First-principles data

Task: estimate the DFT (PBEsol) result for TiLuSO$_6$ (space group P312, no. 149) (remark: doubtful: it includes the strain energy of another functional's geometry).
Answer: formation energy from the elements -2.25 eV/atom

In the lab, Ta2O5 (phase not stated) shows a formation enthalpy of -2090 kJ/mol (298 K).
Task: estimate the DFT-LDA result for tantalum pentoxide (space group Cmmm, no. 65).
Answer: formation energy from the elements -3.14 eV/atom

Task: estimate the PBE+U result for Nb$_4$Fe$_2$Na$_2$O$_{13}$ (space group C2/m, no. 12).
Answer: formation energy from the elements -2.64 eV/atom

Q: What does SCAN give for Sn$_8$AuSb (space group C222, no. 21) (remark: doubtful: it includes the strain energy of another functional's geometry)?
A: The formation energy from the elements is 0.07 eV/atom.

Task: estimate the DFT (PBEsol) result for Fe$_4$NiMgO$_8$ (space group F$\bar{4}$3m, no. 216).
Answer: formation energy from the elements -1.44 eV/atom

Q: What does SCAN give for Zr3GeO8 (space group P2/m) (remark: doubtful: it includes the strain energy of another functional's geometry)?
A: The formation energy from the elements is -3.25 eV/atom.

Q: What does DFT-LDA give for Ca2SrPBi (space group P4/mmm)?
A: The formation energy from the elements is -0.98 eV/atom.

Task: estimate the r2SCAN meta-GGA result for GeSi$_4$C$_5$ (space group R3m, no. 160) (remark: doubtful: it includes the strain energy of another functional's geometry).
Answer: formation energy from the elements -0.21 eV/atom

Task: estimate the DFT (PBEsol) result for TiSc$_2$BaO$_6$ (space group Imm2, no. 44).
Answer: formation energy from the elements -3.28 eV/atom

Q: What does PET-OMAD-S (machine-learned potential) give for Ti2NBr (space group P-6m2)?
A: The formation energy from the elements is -1.06 eV/atom.

Task: estimate the MS2 result for Sn$_3$Ge$_5$ (space group P3m1, no. 156).
Answer: formation energy from the elements 0.05 eV/atom

Q: What does vdW-DF-cx give for GaAl$_2$InN$_3$Sb (space group P1, no. 1) (remark: doubtful: it includes the strain energy of another functional's geometry)?
A: The formation energy from the elements is -0.47 eV/atom.

Task: estimate the MACE-MPA-0 (machine-learned potential) result for CdZnO2 (space group P3m1).
Answer: formation energy from the elements -1.31 eV/atom

Q: What does vdW-DF-C09 give for SnRuSr$_2$O$_6$ (space group I4/m, no. 87) (remark: not the ground state; doubtful: it includes the strain energy of another functional's geometry)?
A: The formation energy from the elements is -2.26 eV/atom.

Measurements on InSe (phase not stated) find a formation enthalpy of -118 kJ/mol (298.15 K).
Task: estimate the r2SCAN meta-GGA result for rock-salt indium monoselenide (remark: doubtful: it includes the strain energy of another functional's geometry).
Answer: formation energy from the elements -0.54 eV/atom

Task: estimate the r2SCAN meta-GGA result for Al$_4$TaTi (space group Amm2, no. 38).
Answer: formation energy from the elements -0.39 eV/atom